Calculated properties

Compound  Space group  Case  Method  Remark  Electron-wind coefficient K = Z*_wind ρ for current along the jump (negative for a push along the electron flow) [μΩ·cm]
Ru  P63/mmc  jump of one solute Rh atom into a neighboring Ru vacancy, d = 2.64 Å, Δ(x, y, z) = (0.33, 0.67, 0.5) in fractional coordinates  RPBE + a wind-force scattering model  the same calculation in r2SCAN missed its lab check; its sign is often wrong in transition metals  57
Al  Fm-3m  jump of one solute Mn atom into a neighboring Al vacancy, 2.83 Å jump with fractional vector 0, 0.5, 0.5  r2SCAN + a wind-force scattering model  this method missed its lab check; the functionals differ widely  -237
Rh  Fm-3m  jump of one host Rh atom into a neighboring Rh vacancy, d = 2.69 Å, Δ(x, y, z) = (0, 0.5, 0.5) in fractional coordinates  PBEsol + a wind-force scattering model  the same calculation in r2SCAN missed its lab check; the calculated sign isn't robust; its sign is often wrong in transition metals  -10
W  Im-3m  jump of one solute Ge atom into a neighboring W vacancy, d = 2.74 Å, Δ(x, y, z) = (0.5, 0.5, 0.5) in fractional coordinates  RPBE + a wind-force scattering model  the same calculation in r2SCAN missed its lab check; its sign is often wrong in transition metals  43